{"compound": "tetragonal Fe-Ni compound FeNi₂", "space_group": "I4/mmm", "method": "PBE", "density of states within about 0.4 eV of the Fermi level [states/eV per atom]": 0.931, "spin polarisation near the Fermi level [%]": -48.92, "largest spin moment on one atom [μB]": 2.649}
{"compound": "orthorhombic Cu-Sn compound Cu₃Sn", "space_group": "Pmmn", "method": "WC", "density of states within about 0.4 eV of the Fermi level [states/eV per atom]": 0.275}
{"compound": "rock-salt tin telluride", "system": "Bi at the Sn position, 1 out of 16", "method": "r2SCAN", "lattice constant a [Å]": 6.376, "mean distance from the doped site to its 6 nearest neighbours [Å]": 3.207, "change in volume per atom [%]": 0.273}
{"compound": "monoclinic ordered In₀.₅Ga₀.₅Se", "space_group": "Cm", "system": "isolated sheet, 3-layer slab", "method": "HSE06@PBE", "ionization energy [eV]": 5.71}
{"compound": "Mg3STe2", "space_group": "P-3m1", "system": "(11-20) surface, 4.0 Å film", "method": "PET-OMat-S (machine-learned potential)", "surface energy [J/m2]": 0.27}
{"compound": "hexagonal close-packed lutetium (0001)", "system": "film 13.4 angstroms in thickness", "method": "CHGNet 0.3.0 (machine-learned potential)", "surface energy [J/m2]": 0.69}
{"compound": "Zr2Se3S", "space_group": "Cm", "system": "sheet, 1 layer", "method": "PBE+D3(BJ)", "theoretical smallest direct gap [eV]": 0.490}
{"compound": "orthorhombic W-Mo compound WMo₂ (001)", "space_group": "Fmmm", "system": "film 20.0 angstroms in thickness", "method": "optB88-vdW", "remark": "doubtful: it includes the strain energy of another functional's geometry", "surface energy [J/m2]": 2.93}
{"compound": "trigonal MnNbBr₆ (manganese niobium bromide)", "space_group": "P3̄1m", "system": "S at the Br position, 16.7% S doping", "method": "rev-vdW-DF2", "density of states within about 0.4 eV of the Fermi level [states/eV per atom]": 0.269, "spin polarisation near the Fermi level [%]": 25.30, "net spin moment of the cell [μB]": 4.863, "largest spin moment on one atom [μB]": 4.111}
{"compound": "orthorhombic LiB₂C₄", "space_group": "Cmmm", "system": "neutral Li vacancy, supercell of 28 atoms", "method": "PBE", "mean outward shift of the defect site's first shell of neighbours [Å]": 0.021, "largest shift of a host atom [Å]": 0.039}
{"compound": "δ′-NbN", "space_group": "P63/mmc", "system": "(10-10) surface, 5.0 Å film", "method": "WC", "theoretical band gap [eV]": 0.00, "experimental value": "bulk NbN (phase not stated): band gap = 0 eV (a metal, no gap)"}
{"compound": "trigonal In₃NPSb (112̄0)", "space_group": "P3m1", "system": "film 4.0 angstroms in thickness", "method": "WC", "electron affinity [eV]": 3.52}
{"compound": "Ti2HgSn", "space_group": "Pmmm", "system": "(110) surface, 7.3 Å film", "method": "LDA", "work function [eV]": 4.48}
{"compound": "SnGeO4", "space_group": "Cmmm", "system": "(010) surface, 13.1 Å film", "method": "PBE0@PBE", "theoretical band gap [eV]": 3.24}
{"compound": "monoclinic BiSb₃S₃Te₃", "space_group": "Cm", "method": "PBE+D3(BJ)", "volume [Å³/atom]": 27.8}
{"compound": "orthorhombic YScInN₃ (yttrium scandium indium nitride)", "space_group": "Imm2", "system": "(010) facet, film 4.7 angstroms in thickness", "method": "r2SCAN", "mean distance to the nearest neighbour [Å]": 2.253, "distance between the film's outermost nuclei [Å]": 2.591, "shortest distance between two atoms [Å]": 2.160}
{"compound": "monoclinic hafnium oxide (001)", "system": "film 10.4 angstroms in thickness", "method": "HSE06@PBE", "ionization energy [eV]": 8.33}
{"compound": "trigonal MnNiSeTe (112̄0)", "space_group": "P3m1", "system": "film 5.8 angstroms in thickness", "method": "PBEsol", "largest spin moment on one atom [μB]": 3.717}
{"compound": "L10 PdNi (110)", "space_group": "P4/mmm", "system": "film 9.4 angstroms in thickness", "method": "PBEsol", "net moment [μB/atom]": 0.57}
{"compound": "rock-salt titanium nitride", "system": "neutral N interstitial, in the titanium-rich limit, using a cell of 54 atoms", "method": "LDA", "defect formation energy [eV]": 8.55}
{"compound": "trigonal PtSeTe (112̄0)", "space_group": "P3̄m1", "system": "film 7.8 angstroms in thickness", "method": "PBE", "mean distance to the nearest neighbour [Å]": 2.562, "distance between the film's outermost nuclei [Å]": 6.587, "shortest distance between two atoms [Å]": 2.431}
{"compound": "rhombohedral Sr₂OS (112̄0)", "space_group": "R3̄m", "system": "film 4.0 angstroms in thickness", "method": "HSE06@PBE", "theoretical band gap [eV]": 3.22}
{"compound": "rhombohedral ordered In₀.₅Ga₀.₅As₀.₅Sb₀.₅ (112̄0)", "space_group": "R3m", "system": "film 8.8 angstroms in thickness", "method": "PBEsol+D3(BJ)", "remark": "doubtful: it includes the strain energy of another functional's geometry", "surface energy [J/m2]": 0.76}
{"compound": "SiO2", "system": "(001) film, about 9 Å thick", "method": "PBE0@PBE", "theoretical band gap [eV]": 6.33}